First-principles data

Crystal & Symmetry & Case & measured & Method & Remark & Result \\
\hline
MoMgO$_{3}$ & P-1 & - & - & DFT (r2SCAN) & - & shear elastic modulus 91 GPa; modulus of elasticity 235 GPa \\
AlScCO & P6$_{3}$mc & - & - & hybrid DFT (HSE06) & - & theoretical lowest direct bandgap 3.47 eV; crystal density 3.59 g/cm3 \\
TlPt$_{3}$(110) surface & Pm-3m & - & - & r²SCAN+rVV10 & - & surface formation energy 1.54 J m⁻² \\
(K, Pb)-codoped SnSe (10^18.5 and 10^19.4 cm⁻³, respectively) grown at 300 °C and an anion share of 1 & - & - & - & VASP (PBEsol with hybrid band edges) & - & log10 of the hole concentration in cm⁻³ 18.51; acceptor level measured from the valence-band edge 0.00335 eV; supersaturation (μ − μ$_{sat}$) 0.0209 eV \\
ZnBaCl$_{4}$ & Pnna & - & - & r²SCAN+U, scaled to measurement & - & Mn²⁺ emission energy (r2SCAN+U) 2.28 eV \\
CuLuS$_{2}$(0001) surface & P3m1 & - & - & DFT (r2SCAN) & may be polar & surface formation energy 0.54 J m⁻² \\
Mg2Zr & P4/nmm & - & - & DFT (r2SCAN) & - & net magnetic moment μ 0.00 μ_B/atom \\
Ga$_{3}$NiCo$_{2}$ & P-3m1 & - & - & DFT (r2SCAN) & - & volume 11.8 Å3/atom \\
ordered Mg$_{0.5}$Zn$_{0.5}$O & I4$_{1}$/amd & - & Mg0.5Zn0.5O (alloy): band gap = 4.5 eV (film) & DD-r²SCANH with spin-orbit coupling & - & theoretical band-gap energy 5.14 eV \\
PbRh$_{3}$Ge$_{2}$ & P6/mmm & - & - & DFT (r2SCAN) & - & crystal density 10.42 g/cm3; energy relative to competing phases 65 meV atom⁻¹; crystal binding energy relative to isolated atoms 4.87 eV atom⁻¹; DOS at the Fermi level 0.33 per eV per atom \\
Bi$_{3}$Pd$_{2}$Ni$_{2}$Sb & Pmm2 & - & - & DFT (r2SCAN) & - & E$_{f}$ -0.17 eV atom⁻¹ \\
SnPbS$_{3}$ & Pnma & - & - & r²SCAN+rVV10 & - & E$_{f}$ -0.60 eV atom⁻¹ \\
diamond (C) containing 10^20.35 B atoms/cm³, synthesized in 10^−1 bar of hydrogen at 1700 °C and subsequently heat-treated at 700 °C & - & - & - & HSE (25% exact exchange, 33% in cubic BN) defect energies in mass action & hydrogen from H2 or its compound with the anion, whichever gives it the lower chemical potential; an upper limit & log10 of the number of compensating elementary charges per cm³ 12 \\
Li-doped CuGaSe$_{2}$ (10^19 cm⁻³) grown at 950 °C with an anion share of 1 and a Cu share of 1 & - & - & - & HSE (33% exact exchange) defect energies with mass action & - & log10 of the number of compensating elementary charges per cm³ 17.79; supersaturation (μ − μ$_{sat}$) -0.618 eV \\
γ-trizinc diphosphate & - & - & Zn3(PO4)2 (monoclinic): density = 4 g/cm³ (288 K) & DFT (r2SCAN) & - & crystal density 4.02 g/cm3; energy relative to competing phases -17 meV atom⁻¹; crystal binding energy relative to isolated atoms 4.71 eV atom⁻¹ \\
MgLi$_{2}$O$_{2}$ & P-3m1 & Vac$_\text{O}$ & - & the study of a defect (r²SCAN, against HSE06's band edges) & - & defect formation energy for a midgap Fermi level, minimized over the allowed atomic chemical potentials 1.00 eV \\